AlAs2Ga4P3(11-20) (R3m, rhombohedral), 3.9 Å film / PBEsol / CBM depth below vacuum: 3.79 eV
FSeZn(100) (C2, monoclinic), 10.2 Å film / r2SCAN+D3(BJ)-ATM / CBM depth below vacuum: 4.35 eV
Se2Te, nanosheet / PBEsol+D3 / CBM depth below vacuum: 5.26 eV
Cu3S2Tl(110) (C2/m, monoclinic), 10.9 Å film / HSE06 / CBM depth below vacuum: 3.63 eV
S2Sb, S-site Te (next to 1 Sb) in a sheet, 1 in 20 / PBEsol (remark: doubtful) / CBM depth below vacuum: 3.60 eV
Ag2HgSe3SiTe(010) (Cm, monoclinic), 4.2 Å film / HISS+SOC / CBM depth below vacuum: 3.41 eV
Bi2NaNbO6(010) (P21/c, monoclinic), 12.1 Å film / HSE06 / CBM depth below vacuum: 2.53 eV
AlB3N2P2 (Cm, monoclinic), nanosheet, 1 layer / HSE06+D3 (remark: doubtful) / CBM depth below vacuum: 3.27 eV
MgHg3Te4 (R3m), (11-20) surface, 4.6 Å film / HSE06 / CBM depth below vacuum: 3.38 eV
Sn2Te5(010) (C2/m, monoclinic), 10.7 Å film / r2SCAN / CBM depth below vacuum: 4.16 eV
Al3GaP2Sb2(010) (Cm, monoclinic), 10.3 Å film / r2SCAN / CBM depth below vacuum: 4.31 eV
Cd3Hg2S3Se2(100) (C2, monoclinic), 14.1 Å film / HSE06 / CBM depth below vacuum: 4.81 eV
Cu2MoSe4 (I-42m, tetragonal), nanosheet, 4 layers / r2SCAN / CBM depth below vacuum: 4.39 eV
BiSbSe3, nanosheet / WC / CBM depth below vacuum: 5.11 eV
InNbO3 (R-3), sheet, 2 layers / mBEEF / CBM depth below vacuum: 3.61 eV
Bi3InSb2Te9 (Cm), sheet, 2 layers / rVV10 (remark: doubtful) / CBM depth below vacuum: 4.90 eV
C3Mg2(100) (C2/m, monoclinic), 9.3 Å film / LDA / CBM depth below vacuum: 3.59 eV
AlO3Sc perovskite(100) (Pnma, orthorhombic), 7.8 Å film / HSE06 / CBM depth below vacuum: 2.64 eV
TiMo2S3Se3 (Cm), sheet, 1 layer / r2SCAN+D3(BJ) (remark: doubtful) / CBM depth below vacuum: 5.71 eV
Cd2MgSTe2(010) (Imm2, orthorhombic), 13.2 Å film / HSE06 / CBM depth below vacuum: 3.74 eV
AgAlO2(110) (I-42d, tetragonal), 5.2 Å film / TASK / CBM depth below vacuum: 2.86 eV
YGaN2 (P3m1), (11-20) surface, 3.5 Å film / vdW-DF / CBM depth below vacuum: 1.60 eV
CuO4S, nanosheet / HSE06 / CBM depth below vacuum: 5.54 eV
AsCuGa2Te2, (100) thin film, about 10 Å thick (on the ordered crystal's own axes), with Bi for the outermost As / r2SCAN / CBM depth below vacuum: 3.95 eV